When cubic Li4FeH6 (space group Im-3m) is calculated with r2SCAN meta-GGA, the energy of formation is -0.39 eV per atom.
When orthorhombic Li2GeSeS2 (space group Cmc2_1) is calculated with r2SCAN meta-GGA, the band centre from the valence band top (filled shells, S 3p) is -1.46 eV.
We ran r2SCAN meta-GGA on monoclinic Ga5Al2 (space group C2/c) and found that its electrons per atom (filled shells, Ga 4s) is 1.2, its band centre from the Fermi level (filled shells, Ga 4s) is -5.78 eV, its electrons per atom (filled shells, Ga 4p) is 1.9, its band centre from the Fermi level (filled shells, Ga 4p) is -4.09 eV, its electrons per atom (filled shells, Al 3p) is 1.9 and its band centre from the Fermi level (filled shells, Al 3p) is -4.47 eV.
We ran r²SCAN+rVV10 on orthorhombic C12H18AgN5O3S (space group Pmn2_1) and found that its energy of formation is -0.19 eV per atom.
We ran r2SCAN meta-GGA on hexagonal TiNiAl (space group P-62m) and found that its mean Bader charge (Ti) is 1.35 e, its mean Bader charge (Ni) is -2.67 e and its mean Bader charge (Al) is 1.31 e.
We ran r2SCAN meta-GGA on monoclinic Ti2NiPdGe2 (space group Pm) and found that its r2SCAN gap without the coupling is 0.42 eV.
We ran r²SCAN+rVV10 shifted to the HSE06 gap on tetragonal CsRb2Ca2Cl7 (space group I4/mmm) and found that its refractive index at 589 nm (across c) is 1.63 and its refractive index at 589 nm (along c) is 1.64.
We ran r2SCAN meta-GGA on recoil-free γ-ray resonance absorption by iridium-193 in tetragonal La2Ir3ZnP4 (space group P-4m2) and found that its mean isomer shift against Ir metal is 0.05 mm/s.